Computed values

With DFT (r2SCAN), we obtain for Sr2HfZrO6 [P21/c] a formation energy of -3.6 eV/atom.
Calculations on NaHf3N4 [R-3m] (element: Na) with PET-MAD, harmonic (on a structure that the potential relaxed and DFT didn't) yield a lowest optical phonon at Γ (negative if imaginary) by a learned potential of 59 cm⁻¹, a highest phonon at Γ without the LO shift by a learned potential of 594 cm⁻¹, a lowest phonon among the waves that double the cell (negative if imaginary) by a learned potential of 29 cm⁻¹, a most imaginary phonon (negative, or 0 if there is none) by a learned potential of 0 cm⁻¹, a top of the phonon spectrum by a learned potential of 641 cm⁻¹ and a mean phonon frequency by a learned potential of 316 cm⁻¹.